Computed values

CsScBr₂Cl (space group P4/mmm), +2.25% equibiaxial strain in (110) | DFT (PBEsol) | lattice parameter a: 5.373 Å | c lattice constant: 5.165 Å | mass density: 4.159 g/cm3 | ⟨dNN⟩: 2.852 Å | distance from scandium to the closest atom in its first coordination shell: 2.582 Å | longest Sc bond length in the first coordination shell: 2.686 Å
ordered Hf₀.₂₅Ti₀.₇₅O₂ (space group C2/m), uniaxial [001] strain of -0.8% | DFT (PBE) | reciprocal of the direction-averaged inverse hole effective mass: 2.983 mₑ | E_strain: 0.330 meV atom⁻¹ | uniaxial stress σ (positive in tension): -1.157 GPa